First-principles data

* W2TiSi6 (I4/mmm): r2SCAN bulk modulus 201 GPa
* ordered Ga0.5Al1.5O3 (P-1): r2SCAN+rVV10 bulk modulus 202 GPa